{"formula": "hydrogen loss from the Cp ligand on Ni/Si-terminated NiSi(111) (C₅H₅* → cyclo[CCHCHCHCH]* + H*)", "xc": "rev-vdW-DF2", "C-H distance in the transition state (breaking bond) [Å]": 1.87, "magnitude of the transition state's imaginary frequency (rigid slab) [cm-1]": 622, "net Bader charge on the adsorbate in the transition state [e]": -1.80, "zero-point correction to the forward barrier [eV]": -0.17}
{"formula": "clean (001) surface of silicon with 2×1 periodicity", "case": "reaction N (adatom) + Si (top layer) → N (top layer) + Si (adatom) (an adatom's exchange into the top layer), cell cross-section 2.36 nm² parallel to the surface", "xc": "r2SCAN+rVV10", "remark": "a bare dimer is flat rather than buckled in some state", "zero-point correction to the reaction energy [eV]": -0.03}
{"formula": "the reaction Si3H8* → SiH3SiH2* + SiH3* on Si-terminated C54-TiSi2(111)", "xc": "rev-vdW-DF2", "remark": "not checked against measurements", "reaction energy (each species adsorbed separately) [eV]": -0.29}
{"formula": "layered hexagonal (held flat) AlN with B on 8.33% of the cation sites", "case": "clamped to the wurtzite phase's (0001) plane at +1% biaxial strain, one quasi-random Al44B4N48 cell", "xc": "r2SCAN+rVV10", "remark": "not checked against measurements", "lattice constant a [Å]": 3.092, "lattice constant c [Å]": 4.496}
{"formula": "CH2CO* on Ru(10-11)", "xc": "detailed balance with unit sticking on rev-vdW-DF2", "remark": "this method missed its lab check on binding energies", "log10 of the desorption rate constant in s⁻¹ (200 °C)": -8.5, "log10 of the desorption rate constant in s⁻¹ (300 °C)": -3.9, "log10 of the desorption rate constant in s⁻¹ (400 °C)": -0.6}
{"formula": "amorphous SiO2 with 4.1 OH/nm²", "case": "(cyclopentadienyl)tris(dimethylamido)hafnium adsorbed on a full inhibitor layer of 2,2,6,6-tetramethyl-3,5-heptanedione (enol) (bound by Hthd + OH* → C11H19O2* + H2O; 1.4 per nm²), cell footprint 1.45 nm²", "xc": "transition-state theory on ωB97M-V//r2SCAN+rVV10", "remark": "not checked against measurements; one patch of a glass that a learned potential made; the reference layer relaxed to a lower form; the slab has a lower form; with estimated vibrations", "Arrhenius activation energy of molecular desorption (250 °C) [eV]": 0.96, "log10 of the rate constant of molecular desorption in s⁻¹ (150 °C)": 7.7, "log10 of the rate constant of molecular desorption in s⁻¹ (250 °C)": 9.9, "log10 of the rate constant of molecular desorption in s⁻¹ (350 °C)": 11.3}
{"formula": "W (tungsten)", "sg": "Im-3m", "case": "γ-line for a rigid shift of 1/2[1-11] on the (110) plane", "xc": "LDA on r2SCAN geometries", "remark": "not checked against measurements", "unstable stacking fault energy (relaxed only along the normal) [mJ/m²]": 1814}
{"formula": "elementary step CH3CCH* + * → CH3CC* + H* on Mo(110)", "xc": "RPBE//rev-vdW-DF2", "activation barrier from the adsorbed reactant [eV]": 1.09, "energy of the transition state relative to the gas-phase reactant [eV]": -2.01}
{"formula": "GaP (gallium phosphide)", "sg": "F-43m", "case": "(111) ISF, n = 2×10²⁰ cm⁻³", "xc": "r²SCAN", "remark": "not checked against measurements", "fault energy [mJ/m²]": 44.3}
{"formula": "amorphous Al2O3 with 7.2 OH/nm²", "case": "MoCl5 adsorbed on a full inhibitor layer of HCOOH (bound by HCOOH + OH* → CHO2* + H2O; 4.5 per nm²), less one molecule per cell,, cell footprint 1.11 nm²", "xc": "transition-state theory on HSE06-D3(BJ)//r2SCAN+rVV10", "remark": "not checked against measurements; one patch of a glass that a learned potential made; the slab has a lower form; with estimated vibrations", "Arrhenius activation energy of molecular desorption (400 °C) [eV]": 1.59, "log10 of the rate constant of molecular desorption in s⁻¹ (250 °C)": 2.1, "log10 of the rate constant of molecular desorption in s⁻¹ (400 °C)": 5.6, "log10 of the rate constant of molecular desorption in s⁻¹ (550 °C)": 7.7}
{"formula": "H atom transfer from adsorbed AlH(CH3)2Br to the Al-terminated Al3Ti(110) surface, leaving Al(CH3)2Br*", "xc": "harmonic transition-state theory on rev-vdW-DF2", "remark": "this method missed its lab check on barriers; an adsorbate has partly split", "log10 of the backward rate constant in s⁻¹ (300 °C, per site at unit coverages)": 12.7}
{"formula": "polar Pca2₁ Hf0.5Zr0.5O2 with cation-site La and anion-site F fractions of 6.25% and 3.12% respectively", "case": "zero stress, one Hf15Zr15La2O62F2 SQS supercell, coherent switching path through the t-phase", "xc": "LDA", "remark": "the same calculation in r2SCAN+rVV10 missed its lab check; real films switch at far lower fields", "intrinsic coercive field from the path's steepest slope (forward) [MV/cm]": 11.3, "intrinsic coercive field from the path's steepest slope (backward) [MV/cm]": 10.0}
{"formula": "beta-MoGe2", "sg": "I4/mmm", "case": "r2SCAN structure", "xc": "HSE06 + Boltzmann transport with a constant mean free path", "remark": "the same calculation in r2SCAN missed its lab check; the mean Hall coefficient's sign depends on the scattering that is assumed", "ordinary weak-field Hall coefficient at 295 K (negative if electron-like) (field along a) [×10⁻¹⁰ m³/C]": -26.3, "ordinary weak-field Hall coefficient at 295 K (negative if electron-like) (field along c) [×10⁻¹⁰ m³/C]": 77.1, "ordinary weak-field Hall coefficient at 295 K (negative if electron-like) (averaged over directions) [×10⁻¹⁰ m³/C]": 8.20}
{"formula": "the reactant complex of the gas-phase reaction CH3C(O)OH + Si(OCH3)(OSiH3)3 → Si(OH)(OSiH3)3 + CH3OC(CH3)O", "case": "singlet; second reactant: a molecular model of a methoxy group; surface modeled: silica", "xc": "ωB97X-D3(BJ)", "entropy at 298 K and 1 bar relative to the separated reactants [J/(mol K)]": -192.9, "total Hirshfeld charge on the first reactant's atoms [e]": 0.03}
{"formula": "CCHCHCCHC(C)O(ads) → CCHCHCCHCO(ads) + C(ads) on Rh(211)", "xc": "rev-vdW-DF2", "remark": "not checked against measurements", "reaction energy (each species adsorbed separately) [eV]": -0.74}
{"formula": "a-In-Ga-O (cation ratio In:Ga = 3:1)", "case": "O atom (of those within 4 Å) whose 1s level changes most at interstitial H (charge -1)", "xc": "r²SCAN", "remark": "such values missed their lab check; a learned potential made the glass; some sites aren't minima in HSE06; some sites include a lasting rearrangement of the glass; most sites probably have a lower form", "size of the quadrupole coupling C_Q of ¹⁷O (mean over 16 sites) [MHz]": 4.30, "size of the quadrupole coupling C_Q of ¹⁷O (lowest of 16 sites) [MHz]": 2.26, "size of the quadrupole coupling C_Q of ¹⁷O (highest of 16 sites) [MHz]": 6.30, "scatter (1σ) of the size of the quadrupole coupling C_Q of ¹⁷O (over 16 sites) [MHz]": 1.36, "size of the quadrupole coupling C_Q of ¹⁷O (mean over the 5 sites where it's bonded to 2 In and 1 Ga) [MHz]": 5.09, "size of the quadrupole coupling C_Q of ¹⁷O (mean over the 3 sites where it's bonded to 3 In) [MHz]": 5.05}